Compound  System  Functional  Remark  ⁹¹Zr Fermi contact term A_iso [MHz]
baddeleyite (ZrO₂)  La atom occupying a Zr lattice site, charge 0, spin 1/2, about C1 symmetry, nucleus: Zr with 7 O at 2.04 to 2.26 Å, 3.18 Å from the atom with the most spin  r2SCAN on HSE06 geometries  a lower, rearranged state exists; the isotropic part is numerically unsure by about 3 MHz; the isotropic part lacks core polarization; in a test radical the isotropic part was over 25% off the all-electron value  4.33